Computed values

[RPBE//rev-vdW-DF2] nitrogen adatom layer on the CoSi2(110) surface exposing both cobalt and silicon, periodic surface cell of 1.21 square nanometres (remark: not checked against measurements; the surface itself rearranges): average formation energy per adsorbed species at 4.9 per square nanometre, relative to N2 in the gas phase = -0.10 eV, average formation energy per adsorbed species at 15.7 per square nanometre, relative to N2 in the gas phase = 0.01 eV